Ga4C2SSe [I-4] | DFT (LDA) | hole mass (harmonic mean over directions) 0.295 m_e
AlB2-type NbB$_{2}$ [P6/mmm] | DFT (LDA) | volume 8.9 Å³/atom